We ran HSE06 on the Ti_Hf–V_O pair in ferroelectric orthorhombic HfO2 (charge -2, spin 1, on the O site with 4 Hf at a mean 2.18 Å, about C1 symmetry, nucleus: O with 3 Hf at 2.03 to 2.13 Å, 3.18 Å from the atom with the most spin) (remark: the electron may be partly the host's own) and found that its principal ¹⁷O hyperfine value (smallest in size) is -2.82 MHz, its principal ¹⁷O hyperfine value (middle in size) is -2.85 MHz, its principal ¹⁷O hyperfine value (largest in size) is -5.92 MHz and its core-polarization part of the isotropic ¹⁷O hyperfine coupling is 0.58 MHz.
When Hf on Al's site next to N on O's site in alpha-Al2O3 (R-3c) (charge -1, spin 1/2, about C1 symmetry, nucleus: O with 3 Al at 1.81 to 1.94 Å and 1 Hf at 2.07 Å, 2.07 Å from the atom with the most spin) is calculated with HSE06, the principal ¹⁷O hyperfine value (smallest in size) is 8.85 MHz, the principal ¹⁷O hyperfine value (middle in size) is 10.2 MHz, the principal ¹⁷O hyperfine value (largest in size) is -11.1 MHz and the core-polarization part of the isotropic ¹⁷O hyperfine coupling is 3.52 MHz.
We ran HSE06 on Ge on Y's site next to a vacancy of Y in cubic Y2O3 (Ia-3) (charge -1, spin 1/2, on the Y site with 6 O at a mean 2.28 Å and the Y site with 6 O at a mean 2.28 Å, about C1 symmetry, nucleus: O with 1 Ge at 1.81 Å and 3 Y at 2.42 to 2.50 Å, 2.89 Å from the atom with the most spin) (remark: this charge is never the stable one) and found that its principal ¹⁷O hyperfine value (smallest in size) is 1.30 MHz, its principal ¹⁷O hyperfine value (middle in size) is 1.57 MHz, its principal ¹⁷O hyperfine value (largest in size) is -9.24 MHz and its core-polarization part of the isotropic ¹⁷O hyperfine coupling is 2.60 MHz.
When C on O's site next to Ti on Hf's site in HfZrO4 (Pc) (polar orthorhombic phase, Hf and Zr in alternate (001) planes, charge -1, spin 1/2, on the O site with 2 Hf and 1 Zr at a mean 2.11 Å, about C1 symmetry, nucleus: O with 1 Hf at 2.02 Å, 1 Ti at 2.09 Å and 1 Zr at 2.14 Å, 2.67 Å from the atom with the most spin) is calculated with HSE06 (remark: this charge is never the stable one), the principal ¹⁷O hyperfine value (smallest in size) is -4.54 MHz, the principal ¹⁷O hyperfine value (middle in size) is -4.67 MHz, the principal ¹⁷O hyperfine value (largest in size) is -23.5 MHz and the core-polarization part of the isotropic ¹⁷O hyperfine coupling is 4.93 MHz.
When Zn_Ge in argutite (GeO2) (charge 0, spin 1, about Cs symmetry, nucleus: O with 2 Ge at 1.82 to 1.87 Å and 1 Zn at 1.94 Å, 2.52 Å from the atom with the most spin) is calculated with HSE06, the principal ¹⁷O hyperfine value (smallest in size) is -2.68 MHz, the principal ¹⁷O hyperfine value (middle in size) is -3.72 MHz, the principal ¹⁷O hyperfine value (largest in size) is -38.8 MHz and the core-polarization part of the isotropic ¹⁷O hyperfine coupling is 10.3 MHz.
When N on O's site next to interstitial H in MgO (Fm-3m) (charge +1, spin 1/2, about Cs symmetry, nucleus: O with 6 Mg at 2.10 to 2.16 Å and 1 H at 2.15 Å, 2.91 Å from the atom with the most spin, mean of 2 alike) is calculated with HSE06, the principal ¹⁷O hyperfine value (smallest in size) is 1.40 MHz, the principal ¹⁷O hyperfine value (middle in size) is 1.49 MHz, the principal ¹⁷O hyperfine value (largest in size) is -10.3 MHz and the core-polarization part of the isotropic ¹⁷O hyperfine coupling is 3.02 MHz.
When Os_Zr in baddeleyite (ZrO2) (charge +2, spin 1, about C1 symmetry, nucleus: O with 1 Os at 1.98 Å and 2 Zr at 2.13 Å, 1.98 Å from the atom with the most spin) is calculated with HSE06, the principal ¹⁷O hyperfine value (smallest in size) is 1.32 MHz, the principal ¹⁷O hyperfine value (middle in size) is -2.32 MHz, the principal ¹⁷O hyperfine value (largest in size) is -12.1 MHz and the core-polarization part of the isotropic ¹⁷O hyperfine coupling is 2.71 MHz.
When Os on Ti's site in tetragonal SrTiO3 (I4/mcm) (charge +3, spin 1/2, about C1 symmetry, nucleus: O with 2 Ti at 1.89 to 2.02 Å and 4 Sr at 2.74 to 2.78 Å, 4.35 Å from the atom with the most spin) is calculated with HSE06 (remark: some of the distortion may be the host's own), the principal ¹⁷O hyperfine value (smallest in size) is 0.05 MHz, the principal ¹⁷O hyperfine value (middle in size) is 0.05 MHz, the principal ¹⁷O hyperfine value (largest in size) is -3.64 MHz and the core-polarization part of the isotropic ¹⁷O hyperfine coupling is 0.96 MHz.
When K_i in low quartz (SiO2) (charge 0, spin 1/2, about C1 symmetry, nucleus: O with 2 Si at 1.60 to 1.62 Å, 3.32 Å from the atom with the most spin) is calculated with HSE06 (remark: this charge is never the stable one), the principal ¹⁷O hyperfine value (smallest in size) is -6.66 MHz, the principal ¹⁷O hyperfine value (middle in size) is -6.70 MHz, the principal ¹⁷O hyperfine value (largest in size) is -9.03 MHz and the core-polarization part of the isotropic ¹⁷O hyperfine coupling is 0.27 MHz.
When the Zr_La–O_i pair in hexagonal La2O3 (P-3m1) (charge +2, spin 1/2, about C1 symmetry, nucleus: O with 1 O at 1.33 Å, 1 Zr at 2.33 Å and 3 La at 2.57 to 2.97 Å, part of the defect and with the most spin) is calculated with HSE06, the principal ¹⁷O hyperfine value (smallest in size) is 39.0 MHz, the principal ¹⁷O hyperfine value (middle in size) is 41.5 MHz, the principal ¹⁷O hyperfine value (largest in size) is -222 MHz and the core-polarization part of the isotropic ¹⁷O hyperfine coupling is 73.2 MHz.
When Rh on Ti's site in rutile TiO2 (P42/mnm) (charge 0, spin 1/2, about C2h symmetry, nucleus: O with 3 Ti at 1.94 to 1.98 Å, 4.08 Å from the atom with the most spin, mean of 4 alike, the higher in isotropic coupling's size of 2 such) is calculated with HSE06, the principal ¹⁷O hyperfine value (smallest in size) is 0.04 MHz, the principal ¹⁷O hyperfine value (middle in size) is 0.08 MHz, the principal ¹⁷O hyperfine value (largest in size) is -2.19 MHz and the core-polarization part of the isotropic ¹⁷O hyperfine coupling is 0.52 MHz.
We ran HSE06 on Co_Si in sinoite (Si2N2O) (charge -1, spin 2, about C1 symmetry, nucleus: O with 1 Si at 1.59 Å and 1 Co at 1.79 Å, 1.79 Å from the atom with the most spin) and found that its principal ¹⁷O hyperfine value (smallest in size) is -16.1 MHz, its principal ¹⁷O hyperfine value (middle in size) is -18.5 MHz, its principal ¹⁷O hyperfine value (largest in size) is -25.7 MHz and its core-polarization part of the isotropic ¹⁷O hyperfine coupling is 6.23 MHz.
When Li on Zn's site next to a vacancy of Zn in wurtzite ZnO (P63mc) (charge -1, spin 1, about C1 symmetry, nucleus: O with 3 Zn at 2.00 to 2.02 Å, 3.68 Å from the atom with the most spin) is calculated with HSE06, the principal ¹⁷O hyperfine value (smallest in size) is 35.5 MHz, the principal ¹⁷O hyperfine value (middle in size) is 35.6 MHz, the principal ¹⁷O hyperfine value (largest in size) is -154 MHz and the core-polarization part of the isotropic ¹⁷O hyperfine coupling is 54.4 MHz.
We ran HSE06 on Cd_Sn in rutile SnO2 (P42/mnm) (charge +1, spin 3/2, about C1 symmetry, nucleus: O with 2 Sn at 2.12 to 2.13 Å and 1 Cd at 2.31 Å, with the most spin, mean of 2 alike) and found that its principal ¹⁷O hyperfine value (smallest in size) is 26.8 MHz, its principal ¹⁷O hyperfine value (middle in size) is 27.4 MHz, its principal ¹⁷O hyperfine value (largest in size) is -101 MHz and its core-polarization part of the isotropic ¹⁷O hyperfine coupling is 36.6 MHz.
When Bi_In in cubic In2O3 (charge +1, spin 1/2, on the In site with 6 O at a mean 2.19 Å, about C2 symmetry, nucleus: O with 3 In at 2.17 to 2.26 Å and 1 Bi at 2.23 Å, 2.23 Å from the atom with the most spin, mean of 2 alike) is calculated with HSE06, the principal ¹⁷O hyperfine value (smallest in size) is -34.3 MHz, the principal ¹⁷O hyperfine value (middle in size) is -34.4 MHz, the principal ¹⁷O hyperfine value (largest in size) is -87.2 MHz and the core-polarization part of the isotropic ¹⁷O hyperfine coupling is 14.3 MHz.